Formula & Space group & Theory & Shear modulus G [GPa] & Modulus of elasticity [GPa] & Poisson's ratio & Crystal density [g/cm3] & Bulk modulus under hydrostatic loading [GPa] & Elastic anisotropy (universal index) \\
\hline
BaNiMo$_{2}$O$_{8}$ & R-3, #148 & r²SCAN+U & 27.9 & 70.6 & 0.26 & 5.03 & 46.8 & 1.8 \\
Ti3WMn2 & P4/mmm & DFT-r2SCAN & 53.1 & 136 & 0.28 & 7.83 & 104 & 0.23 \\
Zr$_{5}$Zn$_{4}$Si$_{4}$ & I4/m, #87 & DFT-r2SCAN & 75.0 & 188 & 0.26 & 6.25 & 128 & 0.19 \\
Ga$_{6}$Al & P4/mmm, #123 & DFT-r2SCAN & 5.9 & 17.1 & 0.45 & 5.84 & 60.6 & 17 \\
NiCo2F6 & P42/mnm & r²SCAN+U & 36.8 & 100 & 0.36 & 4.66 & 118 & 3.8 \\
ScCoRhIn & F-43m & DFT-r2SCAN & 65.8 & 169 & 0.29 & 8.38 & 132 & 0.39 \\
Zr3PdCu2Al3 & P-62m & DFT-r2SCAN & 76.1 & 193 & 0.27 & 6.42 & 137 & 0.36 \\
Pd6AuIn & P-6m2 & DFT-r2SCAN & 34.8 & 97.7 & 0.40 & 12.5 & 168 & 0.86 \\
Zn3(HPO4)(SeO3)2·H2O & P-1 & DFT-r2SCAN & 25.0 & 65.7 & 0.31 & 4.05 & 58.2 & 0.41 \\
Y$_{2}$Fe$_{9}$Al$_{8}$ & R-3m, #166 & DFT-r2SCAN & 87.0 & 211 & 0.21 & 5.37 & 121 & 0.32 \\
C$_{6}$H$_{12}$CaN$_{4}$O$_{9}$S$_{2}$ & P-1, #2 & r²SCAN+rVV10 & 12.1 & 32.1 & 0.33 & 1.97 & 28.0 & 2.5 \\
TaNiRh$_{2}$ & P4/mmm, #123 & DFT-r2SCAN & 137 & 351 & 0.28 & 13.5 & 266 & 0.38 \\
Zr6C3O2 & C2/m & DFT-r2SCAN & 117 & 291 & 0.25 & 6.74 & 192 & 0.02 \\
Ba4PdAg2 & C2/m & DFT-r2SCAN & 9.5 & 24.3 & 0.28 & 5.11 & 17.0 & 1.2 \\
CrRh$_{7}$ & Fm-3m, #225 & DFT-r2SCAN & 155 & 387 & 0.25 & 11.7 & 258 & 0.36 \\
Zr4CuAu & P4/mmm & DFT-r2SCAN & 46.9 & 124 & 0.33 & 8.55 & 120 & 0.82 \\
Sr2LaZn2 & P4/mbm & DFT-r2SCAN & 16.8 & 42.2 & 0.26 & 4.54 & 29.0 & 0.44 \\
BaMg$_{4}$Ag$_{2}$Zn & R-3m, #166 & DFT-r2SCAN & 21.8 & 54.7 & 0.25 & 4.37 & 36.1 & 1.4 \\
Bi$_{2}$InTe$_{4}$ & R-3m, #166 & r²SCAN+rVV10 & 13.7 & 36.1 & 0.32 & 7.43 & 32.0 & 1.7 \\
HfZrMoPd & P4mm, #99 & DFT-r2SCAN & 53.0 & 143 & 0.35 & 10.7 & 157 & 0.23 \\
LaYCu$_{2}$O$_{2}$S$_{2}$ & P4mm, #99 & DFT-r2SCAN & 36.3 & 96.5 & 0.33 & 5.84 & 92.3 & 1.2 \\
Sr$_{3}$In$_{2}$O$_{6}$ & I4/mmm, #139 & DFT-r2SCAN & 37.9 & 102 & 0.34 & 5.65 & 106 & 1.7 \\
TiP$_{4}$ & C2/c, #15 & DFT-r2SCAN & 62.9 & 154 & 0.23 & 3.29 & 91.0 & 1.4 \\
Ba$_{6}$As$_{3}$O$_{2}$ & I4/mmm, #139 & r²SCAN+rVV10 & 16.5 & 43.7 & 0.32 & 5.10 & 41.4 & 0.53 \\
Y$_{4}$PdAl$_{12}$ & Im-3m, #229 & DFT-r2SCAN & 66.9 & 160 & 0.20 & 4.07 & 87.6 & 0.01 \\
FeAuO$_{4}$ & I4$_{1}$md, #109 & r²SCAN+U & 79.4 & 211 & 0.33 & 8.05 & 202 & 2.9 \\
LaAgBiO & P4/nmm, #129 & DFT-r2SCAN & 22.4 & 60.0 & 0.34 & 8.33 & 60.1 & 2.7 \\
YRh$_{2}$Ga & R-3m, #166 & DFT-r2SCAN & 62.0 & 164 & 0.32 & 8.80 & 154 & 0.45 \\
MoO2(TeO3) & P21/c & r²SCAN+rVV10 & 14.7 & 39.1 & 0.33 & 5.36 & 35.9 & 9.9 \\
HfPdPtZn & I-4m2, #119 & DFT-r2SCAN & 57.4 & 156 & 0.36 & 14.3 & 182 & 1.8 \\
La2Pd4As3P & P-4m2 & DFT-r2SCAN & 41.6 & 112 & 0.34 & 8.25 & 120 & 0.11 \\
C$_{4}$H$_{2}$Ag$_{2}$O$_{4}$ & P2$_{1}$/c, #14 & r²SCAN+rVV10 & 14.3 & 38.1 & 0.33 & 4.26 & 36.9 & 0.42 \\